First-principles data

According to PBEsol, Ti2Pb [Cmcm] (remark: without LO-TO splitting) has a highest phonon wavenumber at q = 0 (without LO–TO splitting) of 253 cm^-1.
According to PBEsol, NiCuAl2 [P3m1] (remark: without LO-TO splitting) has a highest phonon wavenumber at q = 0 (without LO–TO splitting) of 361 cm^-1.